First-principles data

Crystal  Case  Method  Remark  Result
an extra F atom in amorphous Ti37Al27C36  in one cell, at the most stable site, with nearby atoms Al 1.82, Ti 2.12, Ti 2.16 Å away  DFT-r2SCAN  a learned potential made the glass  Bader charge on F -0.93 e; approximate partial volume of F 4.1 Å3; maximum atomic displacement in the host (occurring for Ti) 0.51 Å
fluorite CaF2  H at an interstitial site (H_i), q = -1  DFT-r2SCAN  -  F Bader charge (mean of 8 atoms, 2.5 Å from defect centre) -0.85 e; Ca Bader charge (mean of 6 atoms, 2.6 Å from defect centre) 1.68 e; F Bader charge (one atom, 4.5 Å from the defect center) -0.85 e; Ca Bader charge (one atom, 4.7 Å from the defect center) 1.68 e
clean (110) surface of tungsten  F atom (in F4Mo; bonded to Mo) of reacted MoF6 (split into F4Mo (on W) and 2 × F (on W)), surface coverage 0.88 nm⁻²  r²SCAN on r²SCAN+rVV10 geometries  other products may be lower  initial-state Bader charge of F (no core hole) -0.62 e; Bader charge on core-ionised F, counting the hole's positive charge 0.01 e; ΔN_Bader of the adsorbate (core-hole state minus ground state, overestimates charge transfer) 0.77
Ru(0001) surface with a 1/4 ML p(2×2) oxygen adlayer in hcp hollow sites  F atom (bonded to Mo; one of 3 alike) of intact adsorbed MoF6, surface coverage 0.99 nm⁻²  r²SCAN on r²SCAN+rVV10 geometries  partly dissociated, with a bond stretched by over 18%  initial-state Bader charge of F (no core hole) -0.55 e; Bader charge on core-ionised F, counting the hole's positive charge 0.03 e; ΔN_Bader of the adsorbate (core-hole state minus ground state, overestimates charge transfer) 0.81; initial-state F 1s CLS range over like atoms (max − min) 0.38 eV